Simulation summary

Calculations on a surface Rh atom (bonded to 9 Rh, and to O of the adsorbate; 0.1 Å above the adsorbate-free surface's top heavy atom; one of 3 alike) beside the adsorbed product of the step OH* → O* + H* (earlier: OH is adsorbed alone) on clean Rh(111) surface (coverage 1.01 × 10¹⁴ cm⁻²) with PBEsol ΔSCF on r2SCAN+rVV10 geometries (remark: the product may have lower forms) yield a binding energy of the Rh 3d5/2 photoemission line (zero at the Fermi level, calibrated using one measured line) of 307.10 eV and a Rh 3d5/2 chemical shift referenced to the substrate's own Rh 3d5/2 line of -0.12 eV.